DFT (r2SCAN) gives Zr2MnNiPt2Sb3 (Imm2) a magnetization M of 0.00 Bohr magnetons per atom.